Q: What does DD-RSH-CAM give for a lanthanum substitutional on strontium (La_Sr) in tetragonal Sr₂MgGe₂O₇ (P4̄2₁m, tetragonal)?
A: The charge-state transition level (+/−) referenced to the VBM is 6.76 eV and the charge-state transition level (+/−) under the CBM is 0.98 eV.

Q: What does r2SCAN give for the (101) surface plane of orthorhombic YRuSi (yttrium ruthenium silicide) (Pnma, orthorhombic) (Y-terminated, with YSi beneath)?
A: The surface energy σ is 1.3 J/m².

Q: What does r²SCAN with HSE06 band edges give for an oxygen vacancy (V_O) in cubic pyrochlore yttrium pyrogermanate (site 48f at 0.42 0.12 0.12) (remark: further charges may be stable)?
A: The number of unpaired electrons in the +2 charge state is 0.00, the number of unpaired electrons in the 0 charge state is 0.00, the number of unpaired electrons in the -1 charge state is 1 and the number of unpaired electrons in the -2 charge state is 0.00.

Task: estimate the HSE06 result for the (0001) surface of Gd2(C3H2O6)3·6H2O (R32) (ending in 3 H over 3 H and 3 O, from the bulk band edges).
Answer: electron affinity χ 1.6 eV

Q: What does r2SCAN give for the (0001) surface of YScMg2Ag4 (R-3m) (ending in Ag over Mg)?
A: The electron work function is 3.6 eV.

Q: What does r²SCAN+rVV10 give for monoclinic Er(OH)₂Cl(101̄) surface (P2₁/m, monoclinic) (terminated by Cl (out of OCl), with Er, O (out of OCl) and H beneath)?
A: The outward relaxation of surface Cl atoms relative to the slab center is -0.05 Å.

Task: estimate the r²SCAN+rVV10 result for the (010) surface of CdZnTeSe (Cc) (ending in CdTe over ZnSe, from the bulk band edges).
Answer: IP 5.6 eV

Task: estimate the r2SCAN result for the (111) surface plane of cubic magnesium orthosilicate (Mg₂SiO₄) (Fd3̄m, cubic) (terminated by half a layer of Mg, with 4 O beneath).
Answer: surface energy σ 2.1 J/m²

Q: What does HSE06 give for the (110) surface plane of krieselite (Al₂GeO₄F₂) (terminated by half a layer of O, with Al, O, O, GeF₂, AlO, AlO, GeF₂, O, O, Al and 2 O beneath, from the bulk band edges)?
A: The IP is 9.2 eV.

Task: estimate the r2SCAN result for the (100) surface plane of orthorhombic Y₂Rh₂CuSi₃ (yttrium rhodium copper silicide) (Amm2, orthorhombic) (YRhCuSi-terminated, with YRhSi₂ beneath).
Answer: electron work function 4.0 eV

Q: What does r2SCAN give for a neutral Al vacancy in VNi3Al2 (P4/mmm) (Al-rich)?
A: The energy of formation is 2.7 eV.

Task: estimate the r²SCAN with HSE06 band edges result for a vanadium substitutional on hafnium in cubic hafnium tungstate (HfW₂O₈) (P2₁3, cubic).
Answer: zero-phonon transition energy for electron capture by the q = +1 defect 3.12 eV, Franck–Condon relaxation energy on electron trapping by the +1 charge state 0.76 eV, mean phonon energy E_ph for capture of an electron by the +1 charge state 99 meV, lower bound on the Huang–Rhys factor S for electron capture in charge state +1 7.7, classical nonradiative multiphonon (NMP) barrier for electron capture in charge state +1 1.84 eV and E_em (radiative e⁻ capture, initial charge +1) 2.36 eV